DFT results

Compound, Symmetry, System, Method, Remark, net magnetization [μ_B/atom]
tetragonal PuRh₂Si₂, "I4/mmm, #139", +1% equibiaxial strain in (100), rVV10, not the ground state, 1.07
orthorhombic CoFe₁₄Ga, "Cmmm, #65", -, WC, -, 2.01
orthorhombic B₄CoNi₇, "Cmm2, #35", -, PBEsol+SOC, -, 0.06
tetragonal CoSi₂WZr, "I4̄m2, #119", -, r2SCAN, -, 0.41
monoclinic S₃SeVZr, "Pm, #6", uniaxial strain ε = -1.5% along [010], r²SCAN+rVV10, -, 0.17
tetragonal BrCs₂I₅V, "I4mm, #107", -, HSE06, -, 0.11
KPrO2, R-3m, -, MS-PBEl, -, 0.50
cubic AsCo₃, "Pm3̄n, #223", -, LDA, -, 1.02
monoclinic Br₆MnRu, "C2/m, #12", -, LDA, -, 0.74
monoclinic HfS₈SnV₂, "P2/m, #10", magnetic moments reversed on every other (001) plane, rVV10, -, 0.02
MnPd5, Amm2, -1.5% uniaxial strain along [100], PBEsol, -, 0.00
tetragonal Ca₃CePd₄, "P4/mmm, #123", -, PBEsol, -, 0.07